Computed values

When the isolated neutral O–Mg diatomic system (lowest-energy electronic solution found, head-on encounter, energy as E$_{CM}$) is calculated with scalar-relativistic LDA (remark: not checked against measurements), the distance of closest approach r$_{0}$ at E = 1000 eV is 0.3021 Å and the distance of closest approach r$_{0}$ at E = 3000 eV is 0.1721 Å. When a freestanding 1.17 nm (001) film of MoSi$_{2}$ (I4/mmm) (9-atomic-layer slab, both surfaces Si-terminated, unrelaxed spacing of 1.29 Å to the subsurface Mo layer, ordered Cl adlayer (9.7 atoms/nm²) on the top surface, T = 300 K, transport along [110]) is calculated with PBEsol on rescaled r²SCAN geometries (remark: not checked against measurements; the adsorbed atoms are so close that they probably repel and overlap), the ballistic conductance per unit width is 5.95 G₀/nm, the conductance per unit cross-section in the ballistic limit is 0.394 ×10¹⁵ S/m², the per-area ballistic conductance ratio (G/A)/(G/A)_bulk is 3.24, the CRTA conductivity divided by the bulk value at identical τ is 2.22 and the G$_{bal}$/G$_{bal}$,clean along the same crystal direction is 1.52. We ran optB88-vdW//rev-vdW-DF2 on the bond scission of adsorbed CHCNH$_{2}$ that gives CCNH$_{2}$* and H* on cobalt (0001) (remark: not checked against measurements) and found that its reaction energy for separately adsorbed reactants and products is 0.26 eV. When the W$_{\mathrm{Ga}}$ defect in GaN (each chemical potential set to the energy per atom of the pure element) is calculated with rev-vdW-DF2 with HSE06 band edges (remark: not checked against measurements), the defect formation energy E^f for a mid-gap Fermi level is 2.26 eV and the lowest-formation-energy charge state at midgap is 2 e.